Simulation summary

compound  system  method  remark  result
clean Ru(0001)  tris(acetylacetonato)rhodium adsorbed on a full inhibitor layer of aniline (bound by aniline → C6H6N* + ½ H2; 1.9 per nm²), less one molecule per cell,, 1.57 nm² periodic slab model  transition-state theory on optB88-vdW//r2SCAN+rVV10  not checked against measurements; with estimated vibrations  Arrhenius Ea for molecular desorption at 250 °C 1.66 eV; log10[k_des,mol (s⁻¹)] at 150 °C 3.0; log10[k_des,mol (s⁻¹)] at 250 °C 6.8; log10[k_des,mol (s⁻¹)] at 350 °C 9.3
model of the native oxide film on cobalt, wurtzite CoO(0001) with bridging OH at a surface density of 5.7 nm⁻²  reaction O-H* + RuCpEt(CO)2 → O-Ru(C5H5)(CO)2* + C2H6 (RuCpEt(CO)2 = dicarbonyl(cyclopentadienyl)(ethyl)ruthenium), cell footprint 1.40 nm², gas pressure set to 10 Pa  transition-state theory on HSE06-D3(BJ)//r2SCAN+rVV10  r2SCAN+rVV10 missed its lab check on sticking probabilities; with estimated vibrations  log10(r_net / s⁻¹) per site at 150 °C, competing reactions neglected -13.0; log10(r_net / s⁻¹) per site at 250 °C, competing reactions neglected -10.9; log10(r_net / s⁻¹) per site at 350 °C, competing reactions neglected -9.4; log10(r_net / s⁻¹) per site at 450 °C, competing reactions neglected -8.4
clean CoSi2(111) whose top three atomic planes are Si, Co and Si, in that order  MoO2Cl2 adsorbed on a full inhibitor layer of butanethiol (bound by BuSH → C4H9S* + H*; 3.6 per nm²), less one molecule per cell,, 1.10 nm² periodic slab model  optB88-vdW//r2SCAN+rVV10  not checked against measurements  molecular ΔE_ads (negative for binding) -2.14 eV
clean TiN(100)  bis(ethylcyclopentadienyl)ruthenium adsorbed on a full inhibitor layer of 1,2-ethanedithiol (bound by ethanedithiol → C2H5S2* + ½ H2; 3.4 per nm²), 1.78 nm² periodic slab model  r2SCAN+rVV10  not checked against measurements; the reference layer relaxed to a lower form  molecular ΔE_ads (negative for binding) -0.87 eV
clean Cu(111)  reaction 2 PC8H18O3* → PC8H18O2* + PC8H17O3* + HO* at a full inhibitor layer of octylphosphonic acid (bound by OctPO3H2 → PC8H18O3* + ½ H2; 5.4 per nm²), 1.48 nm² periodic slab model  r2SCAN+rVV10  other bonds change too  P–O separation at the saddle point for the bond that breaks 2.15 Å; TS imaginary frequency (lower bound) 149 cm⁻¹; ΔE_ZPE‡ -0.07 eV
a-HfO2 slab with 6.7 surface OH per nm²  reaction [C2H3O2]* + Hf(NO3)4 → NO3* + [C2H3O2]Hf(NO3)3* at a full inhibitor layer of acetic acid (bound by AcOH + OH* → C2H3O2* + H2O; 6.7 per nm²), less one molecule per cell,, 1.19 nm² periodic slab model  HSE06-D3(BJ)//r2SCAN+rVV10  not checked against measurements; from a constrained structure, not a true saddle; one patch of a glass that a learned potential made  TS energy relative to separated reactants 0.35 eV; ETS − EIS, with the adsorbed state as initial state (IS) 1.87 eV
GaN(0001) with 3/4 ML OH and 1/4 ML H2O on the top-layer Ga atoms  reaction O-H* + RuO4 → O-RuO3(OH)*, 1.05 nm² periodic slab model  r2SCAN+rVV10  this method missed its lab check on barriers; a higher saddle may lie on the way; a lower path may exist; other bonds change too; the polar slab has an unscreened field; the slab has a lower form  ETS − EIS, with the adsorbed state as initial state (IS) 1.02 eV; TS energy relative to separated reactants 0.56 eV
a-SiO2 slab with 4.1 surface OH per nm²  bis(ethylcyclopentadienyl)ruthenium adsorbed on a full inhibitor layer of phenol (bound by phenol + OH* → C6H5O* + H2O; 4.1 per nm²), 1.45 nm² periodic slab model  transition-state theory on HSE06-D3(BJ)//r2SCAN+rVV10  not checked against measurements; one patch of a glass that a learned potential made; the slab has a lower form; with estimated vibrations  Arrhenius Ea for molecular desorption at 250 °C 0.83 eV; log10[k_des,mol (s⁻¹)] at 150 °C 8.4; log10[k_des,mol (s⁻¹)] at 250 °C 10.3; log10[k_des,mol (s⁻¹)] at 350 °C 11.5
clean W(110)  tetrakis(dimethylamido)hafnium adsorbed on a full inhibitor layer of (3-aminopropyl)triethoxysilane (bound by APTES → SiC7H18NO2* + C2H5O*; 1.3 per nm²), 1.48 nm² periodic slab model  transition-state theory on r2SCAN+rVV10  not checked against measurements; the reference layer relaxed to a lower form; with estimated vibrations  log10[k_des,mol (s⁻¹)] at 150 °C 11.9
a-Al2O3 slab with 7.2 surface OH per nm²  MoO2Cl2 adsorbed on a full inhibitor layer of trimethoxy(phenyl)silane (bound by SiPh(OMe)3 + H* → SiC8H11O2* + CH4O; 1.8 per nm²), 1.11 nm² periodic slab model  r2SCAN+rVV10  one patch of a glass that a learned potential made; the slab has a lower form  shortest distance from the molecule's O to the surface's H 1.73 Å; shortest distance from the molecule's Mo to the surface's O 2.22 Å; h(Mo) of the precursor above the uppermost heavy atom of the unperturbed layer -2.4 Å; net Bader charge of the adsorbed molecule -0.11 e
H-covered Si0.5Ge0.5(100)-(2×1) in which both atoms of every dimer carry one H each  reaction Si-H* + GeCl4 → Si-Cl* + GeHCl3, cell footprint 1.22 nm², gas pressure set to 10 Pa  transition-state theory on HSE06-D3(BJ)//r2SCAN+rVV10  r2SCAN+rVV10 missed its lab check on sticking probabilities; one random arrangement of the alloy; with estimated vibrations  common logarithm of the forward reaction rate coefficient (per second, from the adsorbed state) at 250 °C -0.1
hydroxylated (0001) surface of hexagonal La2O3 with 10.0 OH groups per nm²  reaction [C6H6N]* + HfCl4 → Cl* + [C6H6N]HfCl3 at a full inhibitor layer of aniline (bound by aniline + OH* → C6H6N* + H2O; 3.3 per nm²), less one molecule per cell,, 1.20 nm² periodic slab model  r2SCAN+rVV10  not checked against measurements; from a constrained structure, not a true saddle; the constraint may raise the top; the products lie above the transition state; the slab has a lower form; the surface has many forms, and lower ones may exist  TS energy relative to separated reactants -1.18 eV